Computed values

crystal  case  method  remark  result
Ga dangling bond (backed by three N) with added SH near the interface of HfO2 on GaN(0001)  0.7 Å into the GaN from interface 1, the Ga face, (0001), of GaN against HfO2  HISS  one site in one model; a metastable level in HSE06; a lower structure may be missing; the passivant also bonds to other atoms; its depth differs with its charge; the same calculation in HSE06 missed its lab check  E(+2/+1) − EV, with EV of GaN 2.06 eV; E(+1/0) − EV, with EV of GaN 0.62 eV
interstitial H in amorphous In-W-O with an In/W atomic ratio of 5/1  165-atom sample no. 1  r²SCAN + transition-state theory  a learned potential made the glass; the activation energy is too high, to judge by measurements on In-Ga-Zn oxides  log10 defect diffusivity (cm²/s), 100 °C, EF at conduction band minimum, trapping at q = -1 -19.2; log10 defect diffusivity (cm²/s), 200 °C, EF at conduction band minimum, trapping at q = -1 -15.3; log10 defect diffusivity (cm²/s), 300 °C, EF at conduction band minimum, trapping at q = -1 -12.8; log10 defect diffusivity (cm²/s), 400 °C, EF at conduction band minimum, trapping at q = -1 -11.1